Calculations on the reaction O-H* + Ru(C6H6)(chd) → O-Ru(C6H6)(chd·H)* (Ru(C6H6)(chd) = (benzene)(1,3-cyclohexadiene)ruthenium) at a full inhibitor layer of acetic acid (bound by AcOH + OH* → C2H3O2* + H2O; 3.4 per nm²) on amorphous SiO2 with 4.1 OH per nm² (1.45 nm² cell) with optB88-vdW//r2SCAN+rVV10 (remark: not checked against measurements; a spectator ligand has slipped on or left its metal; one patch of a glass that a learned potential made; the slab has a lower form) yield a transition-state energy (relative to the separated reactants) of 1.52 eV, an activation barrier (from the adsorbed state) of 2.48 eV, a shift of the transition-state energy by the inhibitor (inhibited less uninhibited surface, each at its best site) of 2.04 eV and a reaction energy (from the separated reactants to the adsorbed products) of 0.26 eV.

Calculations on the Sc–As pair (neutral atoms, isolated) (lowest-energy state found, separate α and β spatial orbitals) with scalar-relativistic ωB97M-V (remark: unlike r2SCAN's) yield a net number of unpaired spins (1.3 Å apart) of 0.00.

Calculations on N vacancy close to the Si(001)/Si3N4 interface (3.7 Å into the amorphous Si3N4 from interface 1, total charge +1, reaction: the N vacancy + H2 → 2 H on its cations) with HSE06 hybrid DFT (remark: one path at one site in one model; not checked against measurements) yield a reaction energy (final less initial state) of -0.93 eV.

Calculations on WF4(SH)⁻ formation by gas-phase elimination of atomic F from WF5(SH)⁻ with ωB97M-V//ωB97X-D3(BJ) (remark: not checked against measurements; a ground state's spin is unsure) yield a dissociation energy at 0 K of 5.41 eV.